Calculated properties

RPBE//rev-vdW-DF2 run on the reaction Al(C2H5)3Cl* → Al(C2H5)3* + Cl* on Al-terminated NiAl(100) finished: reaction barrier measured from the adsorbed reactant = 0.55 eV
r²SCAN+rVV10 run on α-cristobalite SiO2(101) with 4.9 single silanols per nm², band of the bend of OH bonded to Si (mixed with the Si-O stretch of OH bonded to Si; motion of the slab's own bonds; 2 modes per cell) at the reacting site after the step O-MoOCl3* + H → O-MoOCl2* + HCl (earlier: MoOCl4 binds at O-H and loses Cl as HCl), 1.6 nm² cell (remark: such values missed their lab check in r2SCAN+rVV10; the product may have lower forms) finished: lowest harmonic frequency in the band = 884 cm-1, harmonic vibrational frequency of the band's highest mode = 916 cm-1
PBEsol on r²SCAN geometries run on rhodium silicide (RhSi) (space group Pnma, no. 62), Ta diffusion by exchange with a vacancy, Rh-site species + V_Rh pair, cell setting with b < a < c (remark: not checked against measurements; may not be converged with the cell's size) finished: vacancy–solute binding energy, positive for attraction = 0.38 eV
PBE0-D3(BJ)//ωB97X-D3(BJ) run on gas-phase reaction CoCp(CO) + Si(OOH)(OSiH3)3 → CoH(OOSi(OSiH3)3)Cp(CO), second reactant: a molecular model of a hydroperoxide; surface modeled: silica (remark: not checked against measurements) finished: enthalpy barrier at 298 K with respect to the free reactants on the triplet potential energy surface = 85.0 kJ/mol
RPBE run on RuSi (space group Pm-3m), under a constant hydrostatic tension of 2 GPa, in shear on (110) along [001], other stresses relaxed, stress and strain counted from the hydrostatic state finished: τ_true at shear strain γ = 1.4% = 0.88 GPa, τ_true at shear strain γ = 3.5% = 2.30 GPa, τ_true at shear strain γ = 7% = 4.98 GPa, τ_true at shear strain γ = 10.5% = 7.74 GPa
DFT-r2SCAN run on Sb at the Σ3 (112)[1-10] symmetric tilt grain boundary of bcc Mo, solute concentration at the boundary of 1 atom/0.73 nm² (remark: only its sign was checked against measurements) finished: change in ideal work of separation per segregant atom, Rice-Wang thermodynamic model, segregant at its most favourable site on either fracture surface (negative if embrittling) = -2.92 eV, ΔW_sep per unit area with the solute on its preferred fracture surface, at the most stable site = -0.64 J/m2
r²SCAN+rVV10 with HSE06 band edges + a polaron self-interaction correction run on Mg3CdTe4 (space group P-43m), Gd on Cd's site, an ordered alloy (remark: spin-orbit coupling matters here, and is left out; the host's gap may be too narrow; this method missed its lab check; 4f levels left out) finished: trap level Et − Ev (+/0) = 2.61 eV, trap depth Ec − Et (+/0) = 0.14 eV
HSE06 on r²SCAN geometries run on amorphous In-Ga-Zn oxide (In:Ga:Zn = 2:1:2), In atom (bonded to 5 O; to 6 O without the defect; 3.76 Å from the defect) at an O vacancy holding one H (charge +1; as H on metal; the missing O was bonded to 3 In and 1 Zn; nearest metals In at 1.8 Å, Zn at 2.0 Å, In at 2.2 Å, Ga at 3.5 Å and Zn at 3.7 Å) (remark: such values missed their lab check, which had only other elements; a learned potential made the glass; includes a lasting rearrangement of the glass) finished: ¹¹⁵In nuclear quadrupole coupling constant (C_Q) = -380 MHz
r²SCAN with semicore states run on amorphous InZnO_x (In/Zn = 2/1), O atom (bonded to 3 In and 1 Zn at 1.88 to 2.24 Å), pristine, quenched model 8 (remark: such values missed their lab check; a learned potential made the glass) finished: ¹⁷O QCC (C_Q) = -2.06 MHz
binary-encounter-Bethe (BEB) theory on G0W0 levels//ωB97X-D3(BJ) run on gaseous InCl(AsH3), name: (arsine)chloroindium (remark: this method missed its lab check) finished: peak total electron-impact ionisation cross-section = 14.0 Å²
DFT-HSE06 run on Pt on Si's site near the interface of pseudomorphic Si0.75Ge0.25 on Si(001), interface 1, 2.1 Å into Si0.75Ge0.25, 4×Si coordination (remark: one site in one model) finished: net magnetic moment (spin only) in charge state -2 = 0.00 μB, nearest-neighbour distance of the Pt atom (Pt–Si), q = -2 = 2.304 Å, q_IAO(Pt), charge state -2 = 0.24 e
rev-vdW-DF2 run on bare α-Al2O3(1-102) slab, ordered monolayer of the alcohol C18H38O (R-OH → RO* + H*, R = octadecyl, H* on a surface anion), 2.74 molecules per square nanometre, with 2 in the computational cell (remark: this kind of calculation missed its lab check) finished: monolayer thickness (top atom of the uncoated surface to top atom of the molecules, excluding H) = 12.4 Å
DFT-HSE06 run on β-Si3N4, (Ge_Si–V_N) defect complex, ground-state configuration in each charge state (remark: the supercell may bias an open shell's anisotropy; not checked against measurements) finished: hydrostatic strain-induced shift in formation energy for charge state q = 0 at ΔV/V = -1.5% = 20 meV, hydrostatic strain-induced shift in formation energy for charge state q = 0 at ΔV/V = +1.5% = -33 meV, change in defect formation energy at -2% biaxial strain in the (001) plane for charge state 0 = -12 meV, change in defect formation energy at -1% strain under uniaxial stress along [100] for charge state 0, most favorable orientation = -77 meV, change in defect formation energy at +1% strain under uniaxial stress along [100] for charge state 0, most favorable orientation = -126 meV
HISS + one-dimensional multiphonon theory with HSE06 coupling run on Si-I, O_Si, spin magnetic moments of 0 and 1 μB in charge states 0 and -1, respectively (remark: it has rearranged away from the named sites; a lower electronic state was found; such values missed their lab check badly, and real capture can be far faster) finished: direct multiphonon electron capture cross-section at 300 K, charge state 0 = 2.8e-15 cm²
ωB97M-V/C-PCM//B3LYP-D4 run on the aqueous cleavage of the Ge-Ge bond of GeH2(GeH3)-GeH3 (a cluster model of germanium) by HF, 2 further explicit waters, etchant at 1 mol/L, direct path with no adduct (remark: this method missed its lab check; ωB97M-V's barriers for Ge and SiGe are far above those from measured etch rates) finished: Gibbs free energy barrier at 25 °C (largest rise from the reactants or any preceding minimum) = 199.7 kJ/mol, decadic logarithm of the Eyring–Polanyi rate per bond in s⁻¹ at 25 °C with etchant at 1 mol dm⁻³ = -22.2
harmonic transition-state theory on r²SCAN+rVV10//rev-vdW-DF2 run on *RuOF4 → *RuF4 + *O on NH*-precovered Ru(0001), 7.9 NH* nm⁻², supercell area of 1.02 nm² (remark: the same calculation in rev-vdW-DF2 missed its lab check on clean surfaces' barriers; the layer rearranges into a higher form than its reference, and a lower one may exist; may be too fast, as any rise to the separated fragments isn't counted) finished: base-10 logarithm of the forward reaction rate constant in s⁻¹ at 200 °C = 6.6, base-10 logarithm of the forward reaction rate constant in s⁻¹ at 300 °C = 7.8, base-10 logarithm of the forward reaction rate constant in s⁻¹ at 400 °C = 8.7, common logarithm of the reaction probability per surface collision from the gas phase at 300 °C, layer blocking not included = 0.0
ωB97M-V//ωB97X-D3(BJ) run on intermediate in the gas-phase reaction IrCl(CO)3 + SiHCl3 → Ir(SiCl3)(CO)3 + HCl, S = 0, has the new Ir–Si bond and the Ir–Cl bond to be cleaved, lacks the other reacting bonds (remark: not checked against measurements) finished: ΔH_298 with respect to the isolated reactants = -85.9 kJ/mol
PBEsol on r²SCAN+rVV10 geometries run on unsupported (111) nanosheet comprising 6 cationic layers of m-Hf0.5Zr0.5O2 (P21/c), planes alternating Hf and Zr, unpassivated, 2 Y substituting Hf plus 1 O vacancy per 49 Å² surface cell, dopants mid-film (remark: not checked against measurements) finished: dissolution energy of bixbyite Y2O3 with displaced host cations forming monoclinic HfO2 = 0.649 eV per Y, unsigned change in vacuum-level step relative to the undoped film = 0.23 eV
PBEsol on HSE06 geometries run on wurtzite AlN (space group P63mc), S on N's site next to a vacancy of N, charge +1, spin 1/2, about C1 symmetry finished: total spin-up minus spin-down population of the Al atoms = 0.70 electrons, total spin-up minus spin-down population of the N atoms = 0.29 electrons, total spin-up minus spin-down population of the S atoms = 0.01 electrons
one-shot HSE06 on r²SCAN+rVV10 orbitals and geometries run on free-standing (111) slab of polar orthorhombic (Pca21) ZrO2 with 6 cation layers, P ∥ c, 1×2 lateral cell, 2 OH⁻ on the positive end and 2 H⁺ on the negative end, 1 Zr replaced by Si per 92 Å² cell, dopants in the central layers (remark: not checked against measurements) finished: reaction energy for Si doping from alpha-cristobalite, expelling monoclinic-phase ZrO2 = 2.384 eV per Si
DFT-r2SCAN run on wurtzite ZnO (space group P63mc, no. 186), (Na_Zn–S_O) defect complex, net charge +1 e (remark: such values missed their lab check, which had only other elements) finished: initial-state Zn 2p core-level binding energy shift relative to the pristine crystal for an atom 3.7 Å from the defect center = 1.76 eV
DFT-r2SCAN run on amorphous In-Ga-Zn-O (In:Ga:Zn = 5:1:6), O atom (bonded to 2 In and 2 Zn; 2.91 Å from the defect) at an O vacancy (charge +2; the missing O was bonded to 4 Zn; nearest metals Zn at 2.5 Å, Zn at 2.6 Å, Zn at 2.6 Å, Zn at 2.9 Å and Zn at 3.0 Å) (remark: such values missed their lab check; a learned potential made the glass) finished: ¹⁷O QCC (C_Q) = -1.69 MHz, EFG asymmetry parameter η = 0.68
rev-vdW-DF2 run on CH3OH on Rh(111) precovered with C5HF6O2 (hfac) at 1.3 per nm², 1.57 nm² cell, hfac: hexafluoroacetylacetonate finished: net charge of the adsorbed species by Bader analysis = 0.12 e, ΔWF on adsorption = -0.35 eV, highest harmonic vibrational frequency of the adsorbate = 3080 cm-1
LAK ΔSCF on r²SCAN geometries run on amorphous In-Ga-Zn-O (In:Ga:Zn = 10:1:1), O atom (of a hydroxyl; neighbours In at 2.20 Å (which has 4 O), Zn at 2.30 Å (5 O), In at 2.37 Å (6 O); H at 0.976 Å; 0.98 Å from the defect) at interstitial H (charge -1; as a hydroxyl; nearest metals Ga at 2.7 Å, Zn at 2.7 Å, In at 2.8 Å, In at 3.0 Å and In at 3.2 Å) (remark: a learned potential made the glass; it may ionize in a larger cell; metals trap two of the electrons, and in HSE06 such forms are almost never as stable as charge +1; includes a lasting rearrangement of the glass; without the cell's charged background, about 0.2 eV higher per unit of positive charge) finished: XPS chemical shift ΔEb of the O 1s level relative to its mean in the defect-free film = 1.05 eV